Calculations on a Ga atom (bonded to 5 O; 3.93 Å from the defect) (the higher in coupling of 2 such) at an O vacancy holding one H (charge +1; as H on metal; the missing O was bonded to 2 Ga and 1 Zn; nearest metals Ga at 1.7 Å, Ga at 1.7 Å, Zn at 2.6 Å, Ga at 3.5 Å and Zn at 3.5 Å) in amorphous In-Ga-Zn oxide (In:Ga:Zn = 2:3:1) with LAK on r2SCAN geometries (remark: such values missed their lab check; a learned potential made the glass; includes a lasting rearrangement of the glass) yield a C_Q (e²qQ/h) of ⁷¹Ga of -7.6 MHz.

With DFT-r2SCAN, we obtain for a Ga atom (bonded to 4 O at 1.83 to 1.90 Å) in amorphous Ga-Zn mixed oxide with a molar Ga-to-Zn ratio of 5:1 (defect-free, quenched sample 4) (remark: such values missed their lab check; a learned potential made the glass) a C_Q (e²qQ/h) of ⁷¹Ga of 27.0 MHz and an electric-field-gradient (EFG) asymmetry η of 0.53.

Calculations on a Ga atom (bonded to 4 O; 3.59 Å from the defect) at interstitial H (charge -1; as H on metal; nearest metals Ga at 1.6 Å, Zn at 1.7 Å, Zn at 2.7 Å, Ga at 2.7 Å and Ga at 3.2 Å) in amorphous Ga-Zn mixed oxide with a molar Ga-to-Zn ratio of 1:1 with LAK on r2SCAN geometries (remark: such values missed their lab check; a learned potential made the glass; usually not the lowest form at this charge; includes a lasting rearrangement of the glass) yield a C_Q (e²qQ/h) of ⁷¹Ga of -18.6 MHz.

Calculations on a Ga atom (bonded to 4 O; 3.01 Å from the defect) at interstitial H (charge -1; as a hydroxyl; nearest metals Zn at 2.3 Å, Ga at 2.3 Å, In at 2.5 Å, Ga at 2.8 Å and Ga at 3.0 Å) in amorphous In-Ga-Zn oxide (In:Ga:Zn = 1:4:1) with DFT-r2SCAN (remark: such values missed their lab check; a learned potential made the glass; metals trap two of the electrons, and in HSE06 such forms are almost never as stable as charge +1) yield a C_Q (e²qQ/h) of ⁷¹Ga of 14.9 MHz and an electric-field-gradient (EFG) asymmetry η of 0.23.

With LAK on r2SCAN geometries, we obtain for a Ga atom (bonded to 4 O; 3.43 Å from the defect) at an O vacancy holding one H (charge -1; as H on metal; the missing O was bonded to 2 In and 2 Ga; nearest metals In at 1.8 Å, Ga at 2.0 Å, In at 2.1 Å, Ga at 2.5 Å and Ga at 3.7 Å) in amorphous In-Ga mixed oxide with a molar In-to-Ga ratio of 1:2 (remark: such values missed their lab check; a learned potential made the glass; metals trap two of the electrons, and in HSE06 such forms are almost never as stable as charge +1) a C_Q (e²qQ/h) of ⁷¹Ga of 20.6 MHz.

With LAK on r2SCAN geometries, we obtain for a Ga atom (bonded to 4 O; 3.41 Å from the defect) at an O vacancy holding two H (charge +2; as one H on metal and a hydroxyl; the missing O was bonded to 2 Ga and 2 Zn; nearest metals Ga at 1.9 Å, Zn at 1.9 Å, Ga at 2.4 Å, Zn at 2.5 Å and Zn at 3.3 Å) in amorphous Ga-Zn mixed oxide with a molar Ga-to-Zn ratio of 2:1 (remark: such values missed their lab check; a learned potential made the glass) a C_Q (e²qQ/h) of ⁷¹Ga of 14.7 MHz.

With LAK on r2SCAN geometries, we obtain for a Ga atom (bonded to 4 O; 3.67 Å from the defect) at an O vacancy (charge 0; the missing O was bonded to 1 In and 2 Ga; nearest metals In at 1.8 Å, Ga at 1.8 Å, Ga at 3.0 Å, Ga at 3.1 Å and Ga at 3.5 Å) in amorphous In-Ga oxide (In:Ga = 1:5) (remark: such values missed their lab check; a learned potential made the glass; the sign means little, as η is near 1) a C_Q (e²qQ/h) of ⁷¹Ga of 19.1 MHz.

With LAK on r2SCAN geometries, we obtain for a Ga atom (bonded to 5 O; 4.00 Å from the defect) at interstitial H (charge +1; as a hydroxyl; nearest metals Ga at 2.4 Å, Ga at 2.5 Å, Ga at 2.7 Å, Ga at 3.0 Å and Ga at 3.5 Å) in Ga2O3 (amorphous) (remark: such values missed their lab check; a learned potential made the glass; includes a lasting rearrangement of the glass) a C_Q (e²qQ/h) of ⁷¹Ga of -22.4 MHz.